Calculated properties

Formula & Symmetry & System & Functional & Remark & Result \\
\hline
clean TiN(100) surface & - & reaction [C6H6N]* + Hf(NMe2)4 → NMe2* + [C6H6N]Hf(NMe2)3 (Hf(NMe2)4 = tetrakis(dimethylamido)hafnium) at a full inhibitor layer of aniline (bound by aniline → C6H6N* + ½ H2; 4.5 per nm²), 1.78 nm² cell & optB88-vdW//r2SCAN+rVV10 & not checked against measurements; from a constrained structure, not a true saddle & apparent activation energy relative to the separated reactants 3.53 eV \\
3C-SiC & F-43m & Zn on C's site, charge +1, 3 unpaired electrons, no free-carrier scattering & HSE06 (partly with r2SCAN force constants) + T-matrix and Boltzmann transport & the same calculation in r2SCAN missed its lab check on dopants that give free carriers; the defect's scattering is probably a little low; leaves out scattering by the defect's spin or reorientation; may not be converged in the phonon mesh; rough, as it's largely extrapolated to long waves; from a small supercell, whose images affect the defect strongly & lattice thermal conductivity (LTC) with 1 × 10^21 defects/cm^3 at T = 300 K 78.1 W m-1 K-1 \\
the gas-phase dissociative electron attachment e⁻ + Sn(OMe)3 → Sn(OMe)2⁻ + OCH3 & - & - & ωB97M-V//ωB97X-D3(BJ) & not checked against measurements & thermochemical threshold at 0 K 0.46 eV \\
a-InGaZnO4 (low density, 5.24 g/cc) & - & O atom (neighbours Ga at 1.83 Å (which has 4 O), Ga at 1.83 Å (4 O), In at 2.20 Å (6 O)), defect-free, quenched sample 3, 1 eV broadening, energy scale calibrated to ZnO's measured peak & r2SCAN with half a core hole & not checked against measurements; a learned potential made the glass & O K-edge absorption cross section at the 1st of 3 peaks 1.18 Mb; O K-edge XANES peak height (absolute cross section, 2nd of 3 peaks) 1.19 Mb; maximum cross-section of the 3rd of 3 peaks in the O K-edge absorption spectrum 0.63 Mb \\
gaseous RuCl(OH)⁺ & - & quartet, cation of: chloro(hydroxo)ruthenium & B2GP-PLYP-D3(BJ)//ωB97X-D3(BJ) & - & electronic energy of the sextet state with respect to the quartet state 0.31 eV \\
m-hafnia & - & hydrogen in an interstitial position neighboring a nitrogen dopant on an oxygen site, on the O site with 3 Hf neighbours at a mean 2.08 Å, net spin 1 μB at charge +1 and 0 μB at charge 0 & DD-r2SCAN & one charge is never the lowest (negative U); the host also self-traps holes; such barriers missed their lab check, and real ones can be far lower & hole capture barrier from Marcus theory (initial charge state 0) 0.02 eV \\
amorphous SiO2 (densified) & - & reaction Si-O + H2O → Si-OH + H-O of one molecule with one Si-O bond, at one 1.64 Å bond picked for a low product, with the attacked Si bonded to 4 O, and the leaving O to 2 Si at an angle of 123° to the bond, with the molecule beside it, before it reacts & r2SCAN+rVV10 & the glass is a bond-switching model & distance of the departing oxygen atom from the attacked silicon atom 1.67 Å; Si–O distance (attacked atom to the molecule's O) 1.87 Å; internuclear distance r from the transferred H to the O of the attacking molecule 0.99 Å; leaving O–transferred H separation 3.16 Å \\
electron-impact cracking of CF3OCF=CF2 gas to F⁺ + CF3OCFCF + 2e⁻ & - & parent molecule: perfluoro(methyl vinyl ether) & r2SCAN-D4//ωB97X-D3(BJ) & - & thermochemical threshold at 0 K 22.86 eV \\
β-Si3N4 & P63/m & Ge on Si's site, charge -2, Ge relaxed off the site, like an interstitial beside a vacancy, no free-carrier scattering, 1e20 defects/cm³, averaged over directions & PBEsol (partly with r2SCAN force constants) + T-matrix and Boltzmann transport & the same calculation in r2SCAN missed its lab check on dopants that give free carriers; the defect's scattering is probably a little low; may not be converged in the phonon mesh; this method makes the pure crystal's conductivity far too high & lattice contribution to thermal conductivity at 300 K including boundary scattering with Lb = 20 nm 15.3 W m-1 K-1; lattice contribution to thermal conductivity at 300 K including boundary scattering with Lb = 100 nm 26.7 W m-1 K-1; lattice contribution to thermal conductivity at 300 K including boundary scattering with Lb = 1000 nm 43.2 W m-1 K-1 \\
nickel monoaluminide & Pm-3m & free-standing wire, 2.14 nm across and running along [100],, 88 atoms per repeat, as Al44Ni44 & DFT-r2SCAN & - & fractional coordination loss 1 − ⟨Z⟩/Z_bulk of the ideal cut (neighbors within 2.97 Å) 11 %; proportion of under-coordinated atoms in the unrelaxed, as-cut geometry 41 % \\
the gas-phase ion-pair formation e⁻ + MnOBr2 → MnBr2⁺ + O⁻ + e⁻ & - & - & r2SCAN-D4//ωB97X-D3(BJ) & not checked against measurements & thermochemical threshold at 0 K 11.88 eV \\
wurtzite Al0.75Sc0.25N with La on 16.7% of the cation sites & - & stress-free, one quasi-random Al28Sc12La8N48 cell, uniform polarization reversal through the layered hexagonal structure & DFT-PBEsol & not checked against measurements & energy barrier for polarization reversal 140.4 meV per formula unit; total energy change on polarization reversal with the dopant configuration frozen -6.5 meV per formula unit; half of the polarisation reversal 2P_s along the c-axis 102.6 μC/cm2 \\
clean (110) surface of tungsten & - & reaction [S]* + SiH(NMe2)3 → NMe2* + [S]SiH(NMe2)2* (SiH(NMe2)3 = tris(dimethylamino)silane) at a full inhibitor layer of butanethiol (bound by BuSH → C4H9* + S* + ½ H2; 2.7 per nm²), 1.48 nm² cell, gas at 10 Pa & transition-state theory on rev-vdW-DF2//r2SCAN+rVV10 & not checked against measurements; an unconfirmed saddle; with estimated vibrations & common logarithm of the forward reaction rate coefficient (per second, from the adsorbed state) at 250 °C -18.4 \\
monoclinic gallium(III) oxide & - & platinum dopant on a gallium site, octahedral Ga site, charge +1, no free-carrier scattering, 1e20 defects/cm³, axes b < c < a & r2SCAN + T-matrix and Boltzmann transport & this method missed its lab check on dopants that give free carriers; the defect's scattering is probably a little low & κph (∥ a, 300 K) 12.8 W m-1 K-1; lattice contribution to the thermal conductivity along [010] at 300 K 20.4 W m-1 K-1; lattice contribution to the thermal conductivity normal to both the a and b axes at 300 K 16.5 W m-1 K-1 \\
antipolar orthorhombic (Pbca) ZrO2 doped with 6.25 cat.% Gd, charge-compensated by oxygen vacancies on 1.56% of the O sites & - & clamped to the polar phase's (111) plane at +1% biaxial strain, in its own lowest orientation, one quasi-random Zr30Gd2O63 cell & DFT-PBEsol & not checked against measurements & smallest pseudocubic lattice constant 5.072 Å; intermediate pseudocubic lattice constant 5.125 Å; length of the longest pseudocubic cell edge 5.278 Å \\
Pd3B & Pnma & r2SCAN structure, axes c < a < b & r2SCAN + spin-orbit coupling & - & ballistic-limit conductance per cross-sectional area, current crossing the (111) plane 0.558 ×10¹⁵ S/m² \\
gas-phase reaction AlMe2(vinyl) → AlHMe2 + C2H2 & - & - & transition-state theory on ωB97M-V//PBE0-D3(BJ) & not checked against measurements & decadic logarithm of k∞ in s⁻¹ at a temperature of 200 °C -8.8; decadic logarithm of k∞ in s⁻¹ at a temperature of 300 °C -4.9; decadic logarithm of k∞ in s⁻¹ at a temperature of 400 °C -2.2 \\
Cp_ad → CHCHCHCHCH_ad reaction on the (0001) face of Ru & - & - & rev-vdW-DF2 & not checked against measurements & reaction energy relative to isolated adsorbed species, without coadsorbate interactions -0.11 eV \\
gas-phase reaction Hf(vinyl)4 → Hf(vinyl)3 + vinyl & - & - & PBE0-D3(BJ) & not checked against measurements & ΔH_diss(298 K) of the bond 335.8 kJ/mol; entropy of reaction, ΔS_rxn (T = 298 K, P = 1 bar) 160 J/(mol K) \\
gaseous Zn(dmae)2 & - & name: bis(2-dimethylaminoethoxo)zinc & ωB97M-V//ωB97X-D3(BJ) & not checked against measurements; the ion is at best metastable & anion vertical electron detachment energy (VEDE) 0.60 eV \\
an adlayer of CH on Si-terminated Mo5Si3(110) & - & 1.01 nm² cell & rev-vdW-DF2 & not checked against measurements; at best metastable in rev-vdW-DF2 & mean reaction energy per adsorbate for forming the adlayer from CH4(g) and H2(g), at 9.9 nm⁻² 1.37 eV; mean reaction energy per adsorbate for forming the adlayer from CH4(g) and H2(g), at 11.9 nm⁻² 1.58 eV \\
amorphous 1:3:2 indium-gallium-zinc oxide & - & In atom (bonded to 6 O; 2.37 Å from the defect) at an O vacancy holding one H (charge +1; as H on metal; the missing O was bonded to 1 In and 3 Ga; nearest metals Ga at 1.6 Å, Ga at 2.3 Å, In at 2.4 Å, Ga at 2.5 Å and Ga at 3.1 Å) & LAK on r2SCAN geometries & such values missed their lab check, which had only other elements; a learned potential made the glass; the sign means little, as η is near 1 & C_Q (e²qQ/h) of ¹¹⁵In -154 MHz \\
La3Pd4Zn4 & Immm & r2SCAN structure, axes a < b < c & DFT-HSE06 & - & ballistic-limit conductance per cross-sectional area, current crossing the (001) plane 0.326 ×10¹⁵ S/m²; ballistic-limit conductance per cross-sectional area, current crossing the (100) plane 0.487 ×10¹⁵ S/m²; ballistic-limit conductance per cross-sectional area, current crossing the (010) plane 0.385 ×10¹⁵ S/m²; ballistic-limit conductance per cross-sectional area, current crossing the (110) plane 0.482 ×10¹⁵ S/m²; ballistic-limit conductance per cross-sectional area, current crossing the (101) plane 0.483 ×10¹⁵ S/m²; ballistic-limit conductance per cross-sectional area, current crossing the (011) plane 0.375 ×10¹⁵ S/m² \\
the reactant complex of the gas-phase oxygen transfer RhCl3 + N2O → RhOCl3 + N2 & - & singlet & ωB97M-V//ωB97X-D3(BJ) & not checked against measurements; a ground state's spin is unsure & enthalpy at 298 K with respect to the infinitely separated reactants -49.7 kJ/mol \\